Formula & Symmetry & Theory & Remark & Zr$_{3}$Fe$_{2}$Cu–Ti$_{3}$Fe$_{2}$Cu mixing energy (P4/mmm endmembers as reference) [meV/atom] \\
\hline
Zr2TiFe2Cu & I4/mmm & MS2 & doubtful: it includes the strain energy of another functional's geometry & 38.74 \\